Computed values

gaseous HfC8H24N4 in the saturated vapor over solid Hf2(NMe2)8 (molecular crystal, space group C2/c, Z = 2 in the primitive cell) was studied in rev-vdW-DF2 (remark: this method missed its lab check on differences between like compounds; melting and decomposition are ignored; this method overstates metal-organics' vapor pressures, on average over tenfold; a very soft mode may overstate the entropy and pressure; this functional's sublimation energies depend on the pseudopotentials), where its gas-phase mole fraction at the 1 Torr saturation temperature equals 1.

Mg on Ti's site in anatase TiO2 [I41/amd] (charge -1, spin 1/2, about C2v symmetry, nucleus: O with 3 Ti at 1.93 to 1.99 Å, 2.71 Å from the atom with the most spin, mean of 4 alike) was studied in r2SCAN on HSE06 geometries (remark: this charge is never the stable one), where its ¹⁷O quadrupole coupling constant equals -1.02 MHz and its integrated spin magnetization in the atom's Voronoi volume equals 0.047 electrons.

Within transition-state theory on r2SCAN+rVV10, WF6 adsorbed on a full inhibitor layer of aniline (bound by aniline → C6H6N* + ½ H2; 4.5 per nm²), less one molecule per cell, on clean TiN(100) (surface cell area 1.78 nm², p = 10 Pa) (remark: not checked against measurements; it binds more strongly between the inhibitors; the adsorbed precursor is ionized, so this holds only at about one per cell; with estimated vibrations) is found to have a log10 of the fractional coverage of physisorbed or chemisorbed intact molecules in equilibrium with the gas at 400 °C, not counting reactions of -7.0.

Within RPBE on rescaled r2SCAN geometries, vacancy-trapped hydrogen in cubic Ta [Im-3m] (hydrogen uptake from gaseous H<sub>2</sub> at a site bordered by 5 Ta, counting the cost of creating the vacancy) (remark: not checked against measurements) is found to have a solution energy without ZPE correction of 2.33 eV and a ΔE<sub>sol</sub> (with r2SCAN ZPE correction) of 2.35 eV.

Within CCSD(T)//ωB97X-D3(BJ), the gas-phase ion-pair formation e⁻ + Si(iPr)Cl2 → Si(iPr)Cl⁺ + Cl⁻ + e⁻ (remark: not checked against measurements) is found to have a thermochemical reaction threshold ΔE(0 K) of 8.09 eV.

Within ωB97M(2)//PBE0-D3(BJ), the gas-phase reaction PH2(NCO) → PH2 + NCO (remark: not checked against measurements) is found to have a bond-breaking enthalpy at 298 K of 354.4 kJ mol⁻¹.

cubic Laves phase TaCr<sub>2</sub> (structure optimized with r2SCAN) was studied in r2SCAN meta-GGA, where its ⟨v<sub>F</sub>⟩ equals 3.72 ×10⁵ m/s.

Within optB88-vdW on rev-vdW-DF2 geometries, an ordered monolayer of the phosphonic acid C6H2F5O3P (R-PO(OH)2 → RPO3H* + H*, R = pentafluorophenyl, H* on a surface anion) on clean Cu<sub>2</sub>O(111) surface (remark: not checked against measurements; a non-stoichiometric surface may be more stable; a small difference, which magnifies errors; at one density or more, includes a rearrangement of the surface; at one density or more, a proton has passed between the heads, so the equation gives their average form) is found to have a differential reaction energy per molecule from 2.15 to 3.23 molecules/nm² (negative = favorable) of -3.4 eV.

A Ga atom (bonded to 4 O; 3.74 Å from the defect) at interstitial H (charge +1; as a hydroxyl; nearest metals In at 2.5 Å, In at 2.7 Å, Ga at 3.0 Å, In at 3.2 Å and In at 3.3 Å) in amorphous In-Ga-Zn-O (In:Ga:Zn = 1:4:1) was studied in r2SCAN meta-GGA (remark: such values missed their lab check; a learned potential made the glass), where its nuclear quadrupole coupling constant C_Q of ⁷¹Ga equals 24.8 MHz and its electric field gradient asymmetry parameter equals 0.45.

H at an interstitial site paired with H at an interstitial site (H<sub>i</sub>–H<sub>i</sub>) in ferroelectric orthorhombic HfO<sub>2</sub> (charge 0, C1 symmetry, local vibrational mode: the highest of 4, mainly a stretch of H-H) was studied in r2SCAN meta-GGA, where its isotope shift of the harmonic frequency on replacing both H atoms of the defect with D equals -1228.7 cm⁻¹ and its H/D wavenumber ratio in the harmonic approximation on deuteration of both of the defect's hydrogen atoms equals 1.414.

Within rev-vdW-DF2//r2SCAN+rVV10, the reaction MoO2Cl2 → MoO2Cl* + Cl* at a full inhibitor layer of (dimethylamino)trimethylsilane (bound by SiMe3(NMe2) → SiC5H14N* + ½ H2; 1.8 per nm²), less one molecule per cell, on bare Pt(111) (1.67 nm² cell) (remark: not checked against measurements; an unconfirmed saddle) is found to have an apparent activation energy relative to the separated reactants of -1.58 eV and an inhibitor-induced shift in transition-state energy (inhibited minus uninhibited surface, each at its best site) of -0.49 eV.

HBr-induced splitting of TaO(OH)<sub>2</sub>-OTaO(OH)<sub>2</sub> (Ta<sub>2</sub>O<sub>5</sub> model cluster) at its Ta–O bond under aqueous conditions (3 additional explicit water molecules, 1 M preassociated etchant, incoming ligand binds to the metal first) was studied in B3LYP-D4/C-PCM (remark: this method missed its lab check; the metal has fewer neighbors than in many solids, so may react far more easily than its film; the metal may hold too few waters; ωB97M-V's barriers on metals are below measured ones; forms with a further bridge, which can be much lower, were left out), where its Gibbs energy change at 25 °C on going from the structure at the foot of the ωB97M-V barrier to the one at its top equals 57.9 kJ mol⁻¹.

Within RPBE//rev-vdW-DF2, CH3C(CH2)CH3 adsorbed on Al-terminated RuAl(100) precovered with 1.9 tmm per nm² (1.07 nm² cell, tmm: trimethylenemethane) (remark: the same calculation in rev-vdW-DF2 missed its lab check on clean surfaces) is found to have an energy of adsorption (negative = exothermic) of 0.40 eV and a change in adsorption energy relative to the clean surface (positive = weaker binding) of 0.42 eV.

S substituting for N (S<sub>N</sub>) in cubic BN [F-43m] (defect charge +1, carrier-phonon scattering not included) was studied in PBEsol (partly with r2SCAN force constants) + T-matrix and Boltzmann transport (remark: the same calculation in r2SCAN missed its lab check on dopants that give free carriers; the defect's scattering is probably a little low), where its defect concentration giving Δκ<sub>L</sub>/κ<sub>L</sub>,0 = −10% at room temperature equals 1.1e+19 cm⁻³ and its defect concentration giving Δκ<sub>L</sub>/κ<sub>L</sub>,0 = −50% at room temperature equals 2.1e+20 cm⁻³.

Within r2SCAN+rVV10, the reaction C3H10NSi* + H2 → C3H11NSi + H* at a full inhibitor layer of hexamethyldisilazane (bound by SiMe3(NHSiMe3) → SiC3H10N* + SiC3H9*; 1.3 per nm²) on bare molybdenum(110) (A = 1.54 nm² per cell) is found to have a Bader partial charge on the reacting N atom in the transition-state structure of -1.57 e.

Within harmonic transition-state theory on r2SCAN+rVV10//rev-vdW-DF2, scission of surface-bound RuCl2(CO)2 into surface-bound RuCl2(CO) and CO on Ru(0001) predosed with Cl to 5.9 atoms/nm² (1.02 nm² surface supercell) (remark: the same calculation in rev-vdW-DF2 missed its lab check on clean surfaces' barriers; the barrier may be too high, as the path starts above the reactants' lowest state; the saddle has no imaginary mode on a rigid slab; the barrier may be too low, as DFT didn't follow the whole path; an earlier saddle may be higher) is found to have a log10(k<sub>1</sub>/s⁻¹), forward step, T = 200 °C of -0.1, a log10(k<sub>1</sub>/s⁻¹), forward step, T = 300 °C of 2.1 and a log10(k<sub>1</sub>/s⁻¹), forward step, T = 400 °C of 3.6.